Calculations on the Cr<sub>Al</sub> defect in Al (Fm-3m) with RPBE + defect scattering theory (remark: it's magnetic in only some functionals) yield a residual resistivity per atomic percent in the dilute limit of 4.57 μΩ cm per at.%.

Calculations on the gas-phase dissociation CHF=CH → C2H2 + F (parent molecule: 2-fluorovinyl radical) with CCSD(T)//ωB97X-D3(BJ) (remark: not checked against measurements) yield a dissociation energy at 0 K of 1.87 eV.

With DFT-LDA, we obtain for multilayer MoSe<sub>2</sub> with 6 layers in AbA–BcB–AbA–BcB–AbA–BcB registry (sites labeled bottom to top, uppercase for anions and lowercase for cations) (remark: not checked against measurements; the LDA lacks long-range dispersion) an interlayer binding energy per unit area per interface of 12.82 meV Å⁻².

Calculations on As on Si's site next to interstitial N in diamond cubic Si (Fd-3m) (charge +1, spin 1/2, about C1 symmetry, nucleus: Si with 4 Si at 2.36 to 2.45 Å, 5.67 Å from the atom with the most spin) with HSE06 hybrid DFT (remark: this charge is never the stable one) yield a spin-up minus spin-down electron count in the atom's Voronoi cell of 0.063 electrons, a s-projected spin magnetization within the atom's PAW sphere of 0.010 electrons and an integrated p spin density inside the atomic PAW sphere of 0.022 electrons.

Calculations on MoCl<sub>5</sub>(ads) on surface-fluorinated α-phase Al<sub>2</sub>O<sub>3</sub>(0001) with 15.3 bridging F per 100 Å² (intact molecule, surface coverage 0.73 nm^-2) with r2SCAN+rVV10 yield a net Bader charge of the adsorbate of 0.03 e, an adsorption-induced vacuum level shift of -0.41 eV and an absolute net spin population of the adsorbate from Hirshfeld analysis of 0.99 μB.

Calculations on a vacancy of Hf next to interstitial H in HfSiO4 (I41/amd) (charge -3) with r2SCAN meta-GGA yield a net atomic charge from Bader analysis for one O atom 1.5 Å from the center of the defect of -1.49 e, a net atomic charge from Bader analysis for one O atom 2.2 Å from the center of the defect of -1.46 e, a net atomic charge from Bader analysis for one O atom 2.3 Å from the center of the defect of -1.48 e, an avg. Bader charge (2 O sites, 2.4 Å from defect center) of -1.46 e, a net atomic charge from Bader analysis for one O atom 2.5 Å from the center of the defect of -1.46 e and a net atomic charge from Bader analysis for one O atom 2.8 Å from the center of the defect of -1.45 e.

Calculations on gaseous RhCp(NCMe) (name: (acetonitrile)(cyclopentadienyl)rhodium) with B2GP-PLYP-D3(BJ)//ωB97X-D3(BJ) (remark: not checked against measurements; spin-contaminated) yield a vertical detachment energy of the anion of 1.17 eV.

With r2SCAN+rVV10, we obtain for the reaction O-SiHCl2* + NH2 → O-SiCl2* + NH3 (hydrogen abstraction by a radical; following O-H* + SiHCl3 → O-SiHCl2* + HCl; the grafted Si is bonded to one O of the surface) on α-cristobalite SiO<sub>2</sub>(101) with a single-silanol density of 4.9 nm⁻² (computational cell spanning 1.63 nm^2) a ZPE contribution to E<sub>a</sub> (from the adsorbed state) of 0.01 eV, a ΔE<sub>ZPE</sub> of the TS, referenced to infinitely separated reactants of 0.02 eV and a ΔZPE (separated reactants → separated products) of 0.16 eV.

Calculations on tetrakis(dimethylamido)zirconium adsorbed on a full inhibitor layer of (dimethylamino)trimethylsilane (bound by SiMe3(NMe2) + H* → SiC3H9* + C2H7N; 3.0 per nm²), less one molecule per cell, on hydroxylated monoclinic ZrO2(-111), with 4.5 bridging OH per nm² (1.33 nm² cell, gas at 10 Pa) with transition-state theory on optB88-vdW//r2SCAN+rVV10 (remark: not checked against measurements; with estimated vibrations) yield a log10(equilibrium coverage) of the molecularly adsorbed species at 250 °C, as a fraction of sites and with reactions neglected of -8.1.

Calculations on a Zn atom (bonded to 4 O; 3.86 Å from the defect) at an O vacancy holding two H (charge +2; as one H on metal and a hydroxyl; the missing O was bonded to 1 In and 3 Zn; nearest metals Zn at 2.0 Å, Zn at 2.3 Å, Zn at 2.4 Å, In at 2.4 Å and Zn at 3.2 Å) in amorphous indium zinc oxide with an atomic In:Zn ratio of 1:3 with LAK on r2SCAN geometries (remark: such values missed their lab check; a learned potential made the glass) yield a ⁶⁷Zn quadrupolar coupling constant C_Q of -15.0 MHz.

Calculations on the Cl<sub>i</sub> defect in aluminum arsenide (AlAs) with r2SCAN with HSE06 band edges (remark: a lower state may be missing) yield a max. stable charge state q of 1 e and a q<sub>min</sub> (lowest stable charge state) of -1 e.

With HSE06 hybrid DFT, we obtain for wurtzite AlN co-doped with Sr (12.5% of cation sites) and Zr (12.5% of cation sites) (stress-free, Al<sub>36</sub>Sr<sub>6</sub>Zr<sub>6</sub>N<sub>48</sub> SQS supercell, one configuration) a clamped static relative permittivity perpendicular to the c axis of 10.17 and a low-frequency dielectric constant for E ∥ c, clamped cell of 12.20.

Calculations on the reaction Ru(C2H5)Cp(CO)2(g) + 7 (CH3)2NNH2(g) → Ru(s) + 7 CH3NCH2(g) + 7 HCN(g) + 2 CO(g) + 12 H2(g) with r2SCAN+rVV10//rev-vdW-DF2 (remark: this method missed its lab check, putting depositions too far uphill) yield an electronic contribution to the reaction energy of 16.87 eV, a reaction free energy at 200 °C with each gas at 1 bar of -0.50 eV, a reaction free energy at 300 °C with each gas at 1 bar of -3.37 eV and a reaction free energy at 400 °C with each gas at 1 bar of -6.28 eV.

With r2SCAN+rVV10, we obtain for monoclinic (P21/c) Hf0.5Zr0.5O2 (clamped to the polar phase's (011) plane at 0% biaxial strain, in its own lowest orientation, one quasi-random Hf16Zr16O64 cell) an effective coordination number of hafnium of 6.3, a d<sub>mean</sub>(Hf), bond length of 2.134 angstrom, an effective coordination number of zirconium of 6.3, a d<sub>mean</sub>(Zr), bond length of 2.148 angstrom, an effective coordination number of oxygen of 3.2 and a d<sub>mean</sub>(O), bond length of 2.145 angstrom.

Calculations on the process MoH(CO)(g) + e⁻ → Mo(CO)(g) + H⁺(g) + 2e⁻ with r2SCAN-D4//ωB97X-D3(BJ) (remark: not checked against measurements) yield a thermochemical threshold at 0 K of 16.30 eV.

Calculations on a surface Zn atom (bonded to 5 O; 1.1 Å below the adsorbate-free surface's top heavy atom; one of 2 alike) beside intact adsorbed MeOH on hydroxylated wurtzite ZnO(0001), with 5.6 bridging OH per nm² (coverage 0.92 per nm²) with r2SCAN+rVV10 (remark: the slab has an unscreened polarization field; a bond of the surface opens) yield a min. Zn-O bond distance of 2.02 angstrom and a largest bonded Zn–O distance of 2.19 angstrom.